Calculated properties

Compound  Symmetry  System  Method  Remark  Surface energy [J/m2]
Ti4RhAg(110) surface  P4/mmm  film thickness 4.2 Å  GGA-PBEsol  -  2.09
Zr8N3O2(110) surface  C2/m  film thickness 11.0 Å  WC  doubtful: it includes the strain energy of another functional's geometry  2.09